We ran RPBE on rescaled r2SCAN geometries on diplatinum silicide in No. 139 (remark: not checked against measurements) and found that its bulk Sharvin conductance per unit area in the [110] direction at 300 K is 0.533 ×10¹⁵ S/m². We ran PBEsol + non-self-consistent spin-orbit coupling on rescaled r2SCAN geometries on ditungsten nitride in No. 141 (remark: not checked against measurements) and found that its bulk Sharvin conductance per unit area in the [001] direction at 300 K is 0.707 ×10¹⁵ S/m².